Calculated properties

Q: What does r2SCAN+U give for the (001) Ti4NbSbO13 surface in P2/m, no. 10 (on: cation)?
A: The E_ad of NH3 on a metal(loid) cation is -1.09 eV.

Q: What does r2SCAN+U give for the (100) ZnMoO4 surface in I-4, no. 82 (on: cation)?
A: The E_ad of NH3 on a metal(loid) cation is -1.21 eV.

Q: What does r2SCAN+U give for the (110) surface of MgCr2O4 in Fd-3m (on: cation)?
A: The E_ad of NH3 on a metal(loid) cation is -3.15 eV.

Task: estimate the r2SCAN+U result for the (101) NiRh2O4 surface in Fd-3m, no. 227 (on: cation).
Answer: E_ad of NH3 on a metal(loid) cation -1.57 eV

Q: What does r2SCAN+U give for the (112) BiNiO3 surface in P-1, no. 2?
A: The E_ad of NH3 on a metal(loid) cation is -1.35 eV.

Task: estimate the r²SCAN result for the (001) Ti8Nb3SbO26 surface in P2/m, no. 10.
Answer: E_ad of NH3 on a metal(loid) cation -1.10 eV

Q: What does r²SCAN give for the (10-11) Ba3Pt2TiO9 surface in P63/mmc, no. 194 (on: cation) (remark: with the NH3 split)?
A: The E_ad of NH3 on a metal(loid) cation is -2.12 eV.

Q: What does r²SCAN give for the (1-11) HfZrO4 surface in P-1, no. 2?
A: The E_ad of NH3 on a metal(loid) cation is -1.19 eV.